Calculated properties

When a surface Zr atom (bonded to 6 O; 1.3 Å below the adsorbate-free surface's top heavy atom) beside intact adsorbed AlMe2Cl on hydroxylated monoclinic ZrO2(-111), with 4.5 bridging OH per nm² (coverage 0.75 per nm²) is calculated with r2SCAN ΔSCF on r2SCAN+rVV10 geometries (remark: its lab check passed, but had no case like this; partly dissociated, with a bond stretched by over 18%; its calibration, in a metal, may not carry over; a bond of the surface opens; less sure for a transition metal in a compound), the Zr 3d5/2 BE (vs. E_vac of the adsorbate-free surface, one-point calibration to experiment) is 186.54 eV.